First-principles data

Calculations on Cr₃AlC (chromium aluminum carbide) in Pm3̄m, no. 221 with r2SCAN yield a nearest neighbours (Cr–C) of 1.97 Å and a nearest neighbours (Cr–Al) of 2.79 Å.
With r2SCAN+rVV10, we obtain for Ba₆Ge₂NH in P2₁/c, no. 14 a nearest neighbours (Ba–N) of 2.69 Å, a nearest neighbours (Ba–H) of 2.88 Å and a nearest neighbours (Ba–Ge) of 3.31 Å.
With r2SCAN, we obtain for HgZnGeS4 in I-4 a nearest neighbours (Ge–S) of 2.24 Å, a nearest neighbours (Zn–S) of 2.36 Å and a nearest neighbours (Hg–S) of 2.55 Å.
Calculations on the Ca-Y-Zn compound Ca₂YZn₃ in Cmmm, no. 65 with r2SCAN yield a nearest neighbours (Y–Zn) of 3.04 Å and a nearest neighbours (Ca–Zn) of 3.09 Å.
With r2SCAN, we obtain for BaIn2Ge2 in P-3m1 a nearest neighbours (In–Ge) of 2.75 Å and a nearest neighbours (Ba–Ge) of 3.37 Å.
Calculations on the Ag-Al compound Ag₈Al₃ in C2/m, no. 12 with r2SCAN yield a nearest neighbours (Ag–Al) of 2.79 Å.
Calculations on Au6Sn2Sb in C2/m with r2SCAN yield a nearest neighbours (Au–Au) of 2.80 Å, a nearest neighbours (Au–Sn) of 2.80 Å and a nearest neighbours (Au–Sb) of 2.84 Å.
With r2SCAN+U, we obtain for AgCuF₃ (silver copper fluoride) in P2₁/c, no. 14 a nearest neighbours (Cu–F) of 1.88 Å and a nearest neighbours (Ag–F) of 2.37 Å.
With r2SCAN, we obtain for the Cu-Zn compound Cu₅Zn₄ in I4/mmm, no. 139 a nearest neighbours (Cu–Cu) of 2.57 Å and a nearest neighbours (Cu–Zn) of 2.58 Å.
Calculations on the Ga-Al compound Ga₂Al₅ in R3̄m, no. 166 with r2SCAN yield a nearest neighbours (Al–Al) of 2.73 Å and a nearest neighbours (Ga–Al) of 2.78 Å.
Calculations on TaO(AsO4) in P4/n with r2SCAN yield a nearest neighbours (As–O) of 1.68 Å and a nearest neighbours (Ta–O) of 1.83 Å.
Calculations on the Y-Ni-Rh compound Y₂NiRh₃ in P6₃/mmc, no. 194 with r2SCAN yield a nearest neighbours (Ni–Rh) of 2.58 Å and a nearest neighbours (Y–Rh) of 3.02 Å.
With r2SCAN, we obtain for the Sc-Ta-Ru compound ScTa₂Ru₃ in P4/mmm, no. 123 a nearest neighbours (Ta–Ru) of 2.69 Å and a nearest neighbours (Sc–Ru) of 2.80 Å.
Calculations on Sr₃Cu₂Sb₄ (strontium copper antimonide) in C2/m, no. 12 with r2SCAN+rVV10 yield a nearest neighbours (Cu–Sb) of 2.51 Å, a nearest neighbours (Sr–Sb) of 3.35 Å and a nearest neighbours (Sr–Cu) of 3.47 Å.
With r2SCAN+U+rVV10, we obtain for TlMnFeCl₆ (thallium manganese iron chloride) in P312, no. 149 a nearest neighbours (Fe–Cl) of 2.40 Å, a nearest neighbours (Mn–Cl) of 2.52 Å and a nearest neighbours (Tl–Cl) of 3.13 Å.
Calculations on Sr2Pt2Ge in Fdd2 with r2SCAN yield a nearest neighbours (Pt–Ge) of 2.54 Å and a nearest neighbours (Sr–Pt) of 3.12 Å.
With r2SCAN, we obtain for Rh5Pd in Cmmm a nearest neighbours (Rh–Rh) of 2.64 Å and a nearest neighbours (Rh–Pd) of 2.70 Å.
With r2SCAN+rVV10, we obtain for CsSrCdBr5 in C2/c a nearest neighbours (Cd–Br) of 2.60 Å, a nearest neighbours (Sr–Br) of 2.91 Å and a nearest neighbours (Cs–Br) of 3.47 Å.
With r2SCAN, we obtain for LaVO₂(IO₃)₄·H₂O in P2₁, no. 4 a nearest neighbours (H–O) of 0.98 Å, a nearest neighbours (V–O) of 1.64 Å, a nearest neighbours (I–O) of 1.79 Å and a nearest neighbours (La–O) of 2.41 Å.
Calculations on Ti3CoPt in P21/m with r2SCAN yield a nearest neighbours (Ti–Co) of 2.42 Å and a nearest neighbours (Ti–Pt) of 2.63 Å.
With r2SCAN+rVV10, we obtain for BeZrTe (beryllium zirconium telluride) in Cmmm, no. 65 a nearest neighbours (Be–Be) of 2.11 Å, a nearest neighbours (Be–Te) of 2.39 Å and a nearest neighbours (Be–Zr) of 2.65 Å.
Calculations on Zr₅O₂ (zirconium oxide) in C2/c, no. 15 with r2SCAN yield a nearest neighbours (Zr–O) of 2.26 Å.
With r2SCAN, we obtain for the Sr-Al compound Sr₅Al in P4/mmm, no. 123 a nearest neighbours (Sr–Al) of 3.45 Å and a nearest neighbours (Sr–Sr) of 3.89 Å.
With r2SCAN+rVV10, we obtain for Sb₂OS₂ in P4/nmm, no. 129 a nearest neighbours (Sb–O) of 2.27 Å and a nearest neighbours (Sb–S) of 2.41 Å.
Calculations on C10H18O4Pb in P-1 with r2SCAN+rVV10 yield a nearest neighbours (H–C) of 1.09 Å, a nearest neighbours (C–O) of 1.26 Å and a nearest neighbours (Pb–O) of 2.40 Å.
Calculations on KNaFeCl₄ (potassium sodium iron chloride) in P2₁, no. 4 with r2SCAN+U+rVV10 yield a nearest neighbours (Fe–Cl) of 2.30 Å, a nearest neighbours (Na–Cl) of 2.86 Å and a nearest neighbours (K–Cl) of 3.07 Å.
Calculations on the Nb-Mo-Mn compound NbMo₃Mn₈ in P3m1, no. 156 with r2SCAN yield a nearest neighbours (Mn–Mn) of 2.38 Å, a nearest neighbours (Mo–Mo) of 2.76 Å and a nearest neighbours (Nb–Mo) of 2.82 Å.
Calculations on the Mg-In-Sn compound MgIn₆Sn in P4/mmm, no. 123 with r2SCAN yield a nearest neighbours (In–In) of 3.26 Å, a nearest neighbours (In–Sn) of 3.26 Å and a nearest neighbours (Mg–In) of 3.26 Å.
Calculations on AgVO(AsO₄) in C2/c, no. 15 with r2SCAN+U yield a nearest neighbours (As–O) of 1.69 Å, a nearest neighbours (V–O) of 1.82 Å and a nearest neighbours (Ag–O) of 2.42 Å.
Calculations on the Ce-Ni compound CeNi in Cmcm, no. 63 with r2SCAN yield a nearest neighbours (Ni–Ni) of 2.68 Å and a nearest neighbours (Ce–Ni) of 2.82 Å.
Calculations on the Mg-Rh-Ga compound MgRh₃Ga₂ in P6/mmm, no. 191 with r2SCAN yield a nearest neighbours (Rh–Ga) of 2.47 Å and a nearest neighbours (Mg–Ga) of 3.17 Å.
Calculations on the Ti-Ta-Rh compound Ti₂TaRh₃ in P4/mmm, no. 123 with r2SCAN yield a nearest neighbours (Ti–Rh) of 2.64 Å and a nearest neighbours (Ta–Rh) of 2.82 Å.